Computed values

Within HSE06-D3(BJ)//r2SCAN+rVV10, the reaction O-H* + Ru(cymene)(chd) → O-Ru(chd)(cymene·H)* (Ru(cymene)(chd) = (1,3-cyclohexadiene)(p-cymene)ruthenium) at a full inhibitor layer of bis(dimethylamino)dimethylsilane (bound by SiMe2(NMe2)2 + H* → SiC4H12N* + C2H7N; 2.1 per nm²) on amorphous SiO2 with 4.1 OH per nm² (1.45 nm² cell) (remark: not checked against measurements; from a constrained structure, not a true saddle; one patch of a glass that a learned potential made; the slab has a lower form) is found to have a transition-state energy (relative to the separated reactants) of 1.55 eV, an activation barrier (from the adsorbed state) of 2.40 eV and a shift of the transition-state energy by the inhibitor (inhibited less uninhibited surface, each at its best site) of 1.19 eV.

The reaction [C4H11OSi]* + Hf(NMe2)4 → NMe2* + [C4H11OSi]Hf(NMe2)3* (Hf(NMe2)4 = tetrakis(dimethylamido)hafnium) at a full inhibitor layer of methoxytrimethylsilane (bound by SiMe3(OMe) → SiC4H11O* + ½ H2; 2.7 per nm²) on clean W(110) surface (supercell area of 1.48 nm²) was studied in rev-vdW-DF2//r2SCAN+rVV10 (remark: not checked against measurements; an unconfirmed saddle), where its transition-state energy (relative to the separated reactants) equals 1.48 eV and its activation barrier (from the adsorbed state) equals 1.99 eV.

Within HSE06-D3(BJ)//r2SCAN+rVV10, the reaction O-H* + Hf(NMe2)4 → O-Hf(NMe2)3* + HNMe2 (Hf(NMe2)4 = tetrakis(dimethylamido)hafnium) at a full inhibitor layer of 3-hexyne (bound by hexyne + H* → C6H11*; 2.8 per nm²), less one molecule per cell, on Cu2O(100) surface bearing 5.6 bridging OH groups per nm², representing the native oxide of copper (supercell area of 1.43 nm²) (remark: not checked against measurements) is found to have a transition-state energy (relative to the separated reactants) of -0.24 eV, an activation barrier (from the adsorbed state) of 0.65 eV, a reaction energy (from the separated reactants to the adsorbed products) of -1.21 eV and a reaction energy (from the separated reactants to the separated products) of -1.00 eV.

Within HSE06-D3(BJ)//r2SCAN+rVV10, the reaction N-H* + Si2Cl6 → N-SiCl3* + SiHCl3 (first ligand exchange; SiCl3 = trichlorosilyl) on β-Si3N4(0001) bearing 6.0 NH2 groups and 6.0 NH groups per nm² (surface supercell of 1.50 nm²) (remark: r2SCAN+rVV10 missed its lab check on barriers; a higher saddle may lie on the way) is found to have a transition-state energy (relative to the separated reactants) of 0.18 eV and a reverse barrier (from the adsorbed products) of 2.08 eV.